First-principles data

formula  symmetry  system  method  remark  result
Ga₂Nb₁₁O₁₈  P1̄  -  r2SCAN meta-GGA  -  bulk elastic modulus 141 GPa
AcScGe  I4/mmm  -  r2SCAN meta-GGA  -  ρ_calc 6.85 g/cm³; atomisation energy per atom 4.55 eV atom⁻¹
Cs₃K₂Ti₈O₁₈  Pm  -  r2SCAN meta-GGA  -  formation energy from the elements -2.99 eV atom⁻¹
In₂Si₂O₇  C2/m  -  r²SCAN+rVV10, averaged at 300 K  -  avg. m_h* 5.39 m₀
TaW₃Ir₄  Pmm2  slab: large  r2SCAN meta-GGA  −1.33 eV on another face  r2SCAN-calculated adsorption energy E_ads for NH₃ -1.00 eV
La₄O₄TeS  P3̄m1  -  HSE06 hybrid DFT  -  calculated energy band gap 2.02 eV
Bi2In3O5F5  P-1  -  r2SCAN meta-GGA  -  magnetic moment per atom 0.00 Bohr magnetons per atom
HgMoO₄  C2/c  neutral Vac_O center  r²SCAN+U  -  vacancy-induced change in total magnetic moment 0.00 Bohr magnetons
CsGa₃Th₃Te₃ (0001) surface  P3̄1m  -  r²SCAN+rVV10  -  vacuum work function 2.74 eV
Cu₁₆CdZn₇Si₇PoTe₃₂  P4̄2m  -  HSEsol  -  magnetic moment per atom 0.00 Bohr magnetons per atom
Ba₇MgIr₈F₄₈  P1  -  r2SCAN meta-GGA  -  volume per atom 14.3 Å³ per atom
AlNbCl₈  Cmcm  -  r²SCAN+rVV10  -  magnetic moment per atom 0.00 Bohr magnetons per atom